* 4H-silicon carbide, Bi incorporated on the Si sublattice (Bi_Si), 4H polytype, Si(h) site, q = +1, no phonon-carrier scattering, directionally averaged: r2SCAN + T-matrix and Boltzmann transport (remark: this method missed its lab check on dopants that give free carriers; the defect's scattering is probably a little low) threshold defect concentration (10% decrease in lattice thermal conductivity κ_lat, 300 K) 9.5e+17 cm⁻³, threshold defect concentration (50% decrease in lattice thermal conductivity κ_lat, 300 K) 3.1e+19 cm⁻³